Computed values

| compound | space group | case | theory | remark | result |
|---|---|---|---|---|---|
| Ba2Sb2Te5 | P212121 | (100) surface | r²SCAN | - | surface energy 0.28 J m-2 |
| CuInO(AsO4) | P-1 | - | r2SCAN+rVV10 | - | ρ 5.64 g/cm3; energy relative to competing phases 44 meV per atom; cohesive energy (E_coh) 4.42 eV per atom |
| Mg3MoO6 | R3 | no spin | r2SCAN+U | - | ρ 4.20 g/cm3 |
| ZrTa2O6 | P42/mnm | - | HSE | - | net spin moment 0.00 μ_B/atom |
| Bi2ScO6 | P-62m | - | r²SCAN | - | atomic volume 11.0 Å3/atom |
| Fe4SiCl12F4 | F-43m | - | the RPA on the spins' coupling (on r2SCAN+U's orbitals) | - | FM stabilisation energy in the random-phase approximation (RPA) -83 meV per magnetic atom; superexchange interaction via one bridging anion in the random-phase approximation -20.7 meV |
| CuMgCdInSe4 | I-4 | - | r²SCAN | - | ion-clamped dielectric constant (r²SCAN) 7.13 |
| LiRh2O4 | Fd-3m | - | GGA-PBEsol | - | ρ 6.06 g/cm3; energy relative to competing phases 13 meV per atom; density of states at the Fermi level 0.85 per eV per atom |
| Ni3PdSb3 | Pmn21 | - | r2SCAN+rVV10 | - | atomic volume 16.9 Å3/atom |
| MoNi2Cu | I4/mmm | - | r²SCAN | - | formation enthalpy 0.10 eV per atom |
| CuGeNbO5 | P3 | non-spin-polarized | r²SCAN | - | formation enthalpy -1.97 eV per atom |
| TlAgHg2Te4 | I-42m | (110)-oriented surface | r2SCAN+rVV10 | - | surface energy 0.30 J m-2 |
| Ag3Sn5Bi2 | P3m1 | - | r2SCAN+rVV10 | - | ρ 7.50 g/cm3; energy relative to competing phases 23 meV per atom; cohesive energy (E_coh) 3.17 eV per atom; density of states at the Fermi level 0.15 per eV per atom |
| Fe9C | P63mc | - | r2SCAN with spin-orbit coupling, self-consistent | - | MAE per unit volume K in r2SCAN with self-consistent spin-orbit coupling 0.98 MJ/m³; magnetocrystalline anisotropy energy (MAE) per magnetic atom from self-consistent r²SCAN calculations 0.077 meV |
| Ho2Te5O13 | P-1 | - | r2SCAN+rVV10 | 4f moments left out | net spin moment 0.00 μ_B/atom |
| Nb2WO5I6 | C2 | (20-1)-oriented surface | r2SCAN+D4 | - | surface energy 0.20 J m-2 |
| MoSe4 | P1 | - | r2SCAN+rVV10 | - | calculated direct band gap 1.39 eV |
| Hf2Zr2Mn6InGa | R-3m | - | r²SCAN | - | formation enthalpy -0.23 eV per atom |
| ScTiMn4 | R3m | - | r²SCAN | the magnetic order is undecided | largest site-resolved magnetic moment 3.15 μ_B; μ_0M_s 0.46 T; Fermi-level spin polarization magnitude 12 % |
| CuBe2GaTe4 | I-4 | - | r²SCAN | - | net spin moment 0.00 μ_B/atom |
| V3Mn4Ga | R-3m | - | r²SCAN | - | largest site-resolved magnetic moment 3.09 μ_B; μ_0M_s 0.53 T; Fermi-level spin polarization magnitude 15 % |
| Mo2O5 (molybdenum(V) oxide) | C2/c | - | r2SCAN+U | - | ρ 4.27 g/cm3 |
| Ba2NiAlN3 | P21/c | - | r2SCAN+rVV10 | - | largest site-resolved magnetic moment 1.05 μ_B; μ_0M_s 0.00 T; E(lowest non-FM order) − E(FM) -33 meV per magnetic atom |
| Ti2SeS2 | Cc | - | r2SCAN+rVV10 | the magnetic order is undecided | net spin moment 0.00 μ_B/atom |